Simulation summary

rutile VO2 (P42/mnm), +1% uniaxial strain along [001]
functional: PW91
density of states within about 0.2 eV of the Fermi level: 0.499 states/eV per atom
spin polarisation near the Fermi level: 96.56 %
largest spin moment on one atom: 0.924 μB

ScLaSb (I4/mmm)
functional: r2SCAN meta-GGA
density of states within about 0.2 eV of the Fermi level: 1.288 states/eV per atom

Al2PdSi2 (P-3m1), at the lattice parameters of PdAl2Ge2
functional: GGA-PBEsol
density of states within about 0.2 eV of the Fermi level: 0.346 states/eV per atom

ZrTi3Si4 (Pm), -2.4% biaxial strain in the (100) plane
functional: GGA-PBE
density of states within about 0.2 eV of the Fermi level: 0.317 states/eV per atom
energy relative to the unstrained cell: 18.52 meV/atom
mean in-plane stress, positive in tension: -8.180 GPa

TiMo2 (Fmmm), +1% uniaxial strain along [010]
functional: GGA-PBE
density of states within about 0.2 eV of the Fermi level: 1.063 states/eV per atom
mean Fermi velocity: 4.485 10⁵ m/s
energy relative to the unstrained cell: 0.833 meV/atom
uniaxial stress, positive in tension: 2.051 GPa

Sn4Pt (P4/nbm)
functional: GGA-PBEsol
remark: doubtful
density of states within about 0.2 eV of the Fermi level: 0.429 states/eV per atom

Ir2Pt2GeSi3 (Pm), +1% uniaxial strain along [100]
functional: vdW-DF
density of states within about 0.2 eV of the Fermi level: 0.157 states/eV per atom

AlCuAgPt (Pmmm), [010] axis strained uniaxially by +1%
functional: TPSS
density of states within about 0.2 eV of the Fermi level: 0.359 states/eV per atom
mean Fermi velocity: 7.340 10⁵ m/s

SnMoS4 (Cmmm)
functional: LAK
density of states within about 0.2 eV of the Fermi level: 0.431 states/eV per atom

ThSbSe (P4/nmm)
functional: AM05
density of states within about 0.2 eV of the Fermi level: 0.425 states/eV per atom

Ga4N2PAs (P3m1), +1.5% uniaxial strain along [0001]
functional: GGA-PBE
density of states within about 0.2 eV of the Fermi level: 0.087 states/eV per atom
energy relative to the unstrained cell: 2.160 meV/atom
uniaxial stress, positive in tension: 2.652 GPa

Hf2TiNbN4 (Pmmm), -1% biaxial strain in the (100) plane
functional: PW91
density of states within about 0.2 eV of the Fermi level: 0.383 states/eV per atom